DFT results

Task: estimate the DFT-r2SCAN result for Y5Sn4 in Cmce.
Answer: electron-phonon resistivity at 300 K along the direction of highest conductivity 43.27 μΩ·cm

Q: What does DFT-r2SCAN give for Zr2YN3 in Immm, no. 71?
A: The electron-phonon resistivity at 300 K along the direction of highest conductivity is 16.53 μΩ·cm.